At the vdW-DF level, Na2ScRuO6 (space group P4/mmm, no. 123) (ordered, space group P4/mmm, 67% unlike pairs) shows a density of states within about 0.4 eV of the Fermi energy of 0.510 states/eV per atom and a maximum site-projected spin moment of 0.001 μ_B.

At the DFT-LDA level, In5B3As5Sb3 (space group R3m, no. 160) shows a density of states within about 0.4 eV of the Fermi energy of 0.197 states/eV per atom.

According to rev-vdW-DF2, MoReS4 (space group P21/m) has a density of states within about 0.4 eV of the Fermi energy of 0.300 states/eV per atom.

According to r2SCAN meta-GGA, GaFe (space group Pm-3m, no. 221) (remark: doubtful: it relaxed to a cell whose proportions differ from the given one's by over 8%) has a density of states within about 0.4 eV of the Fermi energy of 0.677 states/eV per atom, a spin polarization ratio near the Fermi energy of -55.72 % and a maximum site-projected spin moment of 2.404 μ_B.